Simulation summary

r²SCAN run on V3Mo2Rh (P4/mmm), neutral Mo vacancy, 24-atom cell finished: mean outward shift of the defect site's first shell of neighbours = -0.031 Å, largest shift of a host atom = 0.069 Å
PBEsol run on Fe13Co3 (P4/mmm), V_Fe (q = 0) defect (site 4 of 4), simulation box of 32 atoms finished: mean outward shift of the defect site's first shell of neighbours = -0.051 Å, largest shift of a host atom = 0.076 Å